Calculated properties

At the PET-MAD-S 1.6+D3(BJ) (machine-learned potential) level, ZnSiN₂ in R3m, No. 160 shows an atomic volume of 10.3 Å³ per atom.